Simulation summary

diamond(100)-(2×1), with one H on each dimer atom, after replacing 4.0 H per nm² by F, simulation cell with a 1.01 nm² cross-section parallel to the surface / r2SCAN+rVV10 / broken back-bond count per simulation cell: 0
a rearranged form of amorphous Si3N4 with F and NH, after adsorbing 5.2 HF per nm², 1.16 nm² cell / r2SCAN+rVV10 (remark: a rebuilt layer, which a real surface needn't reach; one patch of a glass that a learned potential made) / broken back-bond count per simulation cell: 9
hydroxylated α-Al2O3(1-102), with 4.1 terminal OH and 4.1 bridging OH per nm², after replacing 5.8 OH per nm² by Cl, simulation cell with a 1.22 nm² cross-section parallel to the surface / r2SCAN+rVV10 (remark: a rebuilt layer, which a real surface needn't reach; the starting surface has a lower form) / broken back-bond count per simulation cell: 3
GaN(10-10) from a bare start, with 2.0 N per nm² substituted, each by 3 F, simulation cell with a 0.99 nm² cross-section parallel to the surface / r2SCAN+rVV10 / broken back-bond count per simulation cell: 0
AlN(10-10) whose top Al and N atoms carry one OH and one H respectively, after adsorbing 8.6 HCl per nm², simulation cell with a 0.93 nm² cross-section parallel to the surface / r2SCAN+rVV10 (remark: a rebuilt layer, which a real surface needn't reach; the starting surface has a lower form) / broken back-bond count per simulation cell: 17
hydroxylated m-ZrO<sub>2</sub> (001) surface, bridging OH density 7.5 nm⁻², following replacement of 3.7 OH nm⁻² by F, simulation cell with a 1.07 nm² cross-section parallel to the surface / r2SCAN+rVV10 / broken back-bond count per simulation cell: 0
pristine p(2×2)-reconstructed Si<sub>0.5</sub>Ge<sub>0.5</sub>(100) slab with tilted dimers after Br adsorption at 8.2 per nm², simulation cell with a 1.23 nm² cross-section parallel to the surface / r2SCAN+rVV10 (remark: a rebuilt layer, which a real surface needn't reach; one random arrangement of the alloy) / broken back-bond count per simulation cell: 13
initially bare (110)-oriented rutile SnO<sub>2</sub> after replacement of 7.0 × 10¹⁴ O atoms/cm² with 2 F per atom removed, simulation cell with a 1.29 nm² cross-section parallel to the surface / r2SCAN+rVV10 (remark: a rebuilt layer, which a real surface needn't reach; sensitive to the slab's thickness) / broken back-bond count per simulation cell: 1